Simulation summary

formula & system & method & remark & mean harmonic wavenumber weighted by IR intensity [cm-1] & ω$_{harm}$ (D in place of H) [cm-1] \\
\hline
Q³ α-cristobalite SiO$_{2}$(101) surface (4.9 SiOH nm⁻²) & band of the Si-O stretch of OH bonded to Si (mixed with the bend of OH bonded to Si; motion of the slab's own bonds; 8 modes per cell) at the reacting site after the step O-MoOCl3* + H2O → O-MoOCl2(OH)* + HCl (earlier: MoOCl4 binds at O-H and loses Cl as HCl), 1.6 nm² cell & r2SCAN+rVV10 & such values missed their lab check in r2SCAN+rVV10; the product may have lower forms & 909 & 894 \\